First-principles data

- orthorhombic indium tin oxide In2SnO5 (Cmcm): r²SCAN average electron effective mass 0.24 m_0
- Pb2Sn3S8 (C2/m): r2SCAN+rVV10 average electron effective mass 0.67 m_0
- tetragonal francium vanadium chloride Fr2VCl6 (I4/mmm): r2SCAN+U+rVV10 average electron effective mass 3.30 m_0
- NaErSe2 (R-3m): r²SCAN average electron effective mass 0.51 m_0
- rhombohedral barium lead chloride Ba3Pb2Cl10 (R-3m): r2SCAN+rVV10 average electron effective mass 1.30 m_0
- monoclinic francium americium chloride Fr2AmCl8 (C2/m): r2SCAN+rVV10 average electron effective mass 28.00 m_0
- hexagonal AgBiTeSe (P6_3mc): r2SCAN+rVV10 average electron effective mass 0.16 m_0
- Y2OSe2 (Pnma): r²SCAN average electron effective mass 0.52 m_0